Crystal	System	Functional	Remark	Result
interstitial N at the coincidence interface of tetragonal WSi2(110) with N-terminated TiN(111)	one solute atom per 0.71 nm², matched at 4:9 surface cells, rotated by 0.2°, TiN strained by 1.2% and 0.4%	RPBE	the same calculation in r2SCAN missed its lab check; an idealized interface, with no sites tried inside the TiN; the fracture surfaces are metastable	Rice-Wang strengthening energy per solute atom (positive = strengthening, negative = embrittling), solute remaining on the WSi$_2$ surface -0.65 eV
N at the Σ11 symmetric tilt grain boundary of bcc Mo with boundary plane (332) and tilt axis [1$\bar{1}$0]	one solute per 0.93 nm² of boundary area	DFT-r2SCAN	only its sign was checked against measurements	effect of solute on work of separation, per solute atom, Rice-Wang (positive = cohesion-enhancing, negative = embrittling), ground-state solute site on either fracture surface -0.14 eV; areal change in separation energy caused by the solute, for the most favorable site on either fracture surface -0.02 J/m^2
titanium at the coincidence-lattice interface of molybdenum (110) with the nitrogen-terminated (0001) face of WC-type TaN	1.05 nm² of interface per solute atom, surface cell ratio 15:14, relative rotation 0.4°, residual TaN strain 1.4% / -0.7%	DFT-r2SCAN	this method missed its lab check; an idealized interface, with no sites tried inside the TaN; the fracture surfaces are metastable	Rice-Wang embrittlement energy per solute atom, signed negative for embrittlers and positive for cohesion enhancers, solute ending up on the Mo fracture surface 0.88 eV; ΔW$_{sep}$ (solute on the Mo fracture surface) 0.13 J/m^2
Ti solute atom in the Σ7 (321)/[$\bar{1}$11] symmetric tilt GB in face-centred cubic Rh	one solute per 0.81 nm² of boundary area	RPBE	only its sign in r2SCAN was checked against measurements	effect of solute on work of separation, per solute atom, Rice-Wang (positive = cohesion-enhancing, negative = embrittling), ground-state solute site on either fracture surface -0.26 eV
tungsten at the Σ7 (0001) twist grain boundary in hexagonal close-packed ruthenium	one solute per 1.33 nm² of boundary area	DFT-r2SCAN	only its sign was checked against measurements	Rice-Wang change in work of separation per solute atom, solute left in its as-cleaved position (negative if embrittling) 0.21 eV; solute-induced change in work of separation, without solute migration to a more stable surface site 0.03 J/m^2
Mo at the Σ5 symmetric tilt grain boundary on the (210) plane with [001] tilt axis in fcc Cu	one solute per 0.86 nm² of boundary area	DFT-r2SCAN	only its sign was checked against measurements	effect of solute on work of separation, per solute atom, Rice-Wang (positive = cohesion-enhancing, negative = embrittling), ground-state solute site on either fracture surface -0.04 eV; areal change in separation energy caused by the solute, for the most favorable site on either fracture surface -0.01 J/m^2
sulfur at the coincidence-lattice interface of iridium (111) with the titanium-terminated (111) face of TiN	1.02 nm² of interface per solute atom, surface cell ratio 16:13, relative rotation 13.9°, residual TiN strain 0.8% / 0.8%	DFT-r2SCAN	this method missed its lab check; an idealized interface, with no sites tried inside the TiN; the conductor would break within itself first	Rice-Wang strengthening energy per solute atom (positive = strengthening, negative = embrittling), solute remaining on the TiN surface -5.29 eV; ΔW$_{sep}$/A, solute on the TiN fracture surface -0.83 J/m^2
F at the coincidence interface of Cu(111) with Ta-terminated WC-type TaN(0001)	one solute atom per 0.66 nm², matched at 4:3 surface cells, rotated by 30°, TaN strained by -0.6% and -0.6%	DFT-r2SCAN	this method missed its lab check; an idealized interface, with no sites tried inside the TaN; the two sides sheared, so it depends on the coverage; the host has moments that may be an artifact; the conductor would break within itself first	Rice-Wang embrittlement energy per solute atom, signed negative for embrittlers and positive for cohesion enhancers, solute ending up on the Cu fracture surface -1.66 eV; ΔW$_{sep}$ (solute on the Cu fracture surface) -0.40 J/m^2
coherent Ir(111)/Ru(0001) interface doped with O	one solute atom per 0.77 nm², with Ru strained 0.5% and 0.5% to fit a 1:1 surface-cell match at 0° rotation	RPBE	the same calculation in r2SCAN missed its lab check; an idealized interface, with no sites tried inside the Ru; the conductor would break within itself first	Rice-Wang embrittlement energy per solute atom, signed negative for embrittlers and positive for cohesion enhancers, solute ending up on the Ir fracture surface -2.98 eV
hydrogen at the coincidence-lattice interface of rhodium (111) with the titanium-terminated (111) face of TiN	1.00 nm² of interface per solute atom, surface cell ratio 16:13, relative rotation 13.9°, residual TiN strain -0.4% / -0.4%	DFT-PBEsol	the same calculation in r2SCAN missed its lab check; an idealized interface, with no sites tried inside the TiN; the conductor would break within itself first	Rice-Wang strengthening energy per solute atom (positive = strengthening, negative = embrittling), solute remaining on the TiN surface -1.18 eV
substitutional Zn on Al sites at the (112)[1$\bar{1}$0] symmetric tilt grain boundary of θ-phase CuAl$_2$	one solute per 0.83 nm² of boundary area	DFT-r2SCAN	not checked against measurements; the fracture surfaces are metastable	effect of solute on work of separation, per solute atom, Rice-Wang (positive = cohesion-enhancing, negative = embrittling), ground-state solute site on either fracture surface -0.11 eV; areal change in separation energy caused by the solute, for the most favorable site on either fracture surface -0.02 J/m^2; ΔE$_{seg}$,surf vs substitutional site in bulk CuAl$_2$, most stable site on either fracture surface, negative if bound -0.44 eV
S substituting for Ti at the coincidence interface of C54 TiSi2(001) with Si-terminated 3C-SiC(111)	one solute atom per 0.59 nm², matched at 3:7 surface cells, rotated by 10.7°, SiC strained by 1.6% and 1%, with a the shortest axis and c the longest	RPBE	the same calculation in r2SCAN missed its lab check; an idealized interface, with no sites tried inside the SiC	Rice-Wang strengthening energy per solute atom (positive = strengthening, negative = embrittling), solute remaining on the TiSi$_2$ surface -1.71 eV